With RPA@r2SCAN, we obtain for Li$_{5}$NaO$_{6}$ (space group #8) a ΔE$_{mix}$ vs. C2/m LiO and C2/m NaO of 18.61 meV atom⁻¹.
With MACE-MPA-0 (machine-learned potential), we obtain for LiNa$_{2}$O$_{3}$ (space group #8) (remark: doubtful: the cell and its end members may not have kept one structure) a ΔE$_{mix}$ vs. C2/m LiO and C2/m NaO of 12.03 meV atom⁻¹.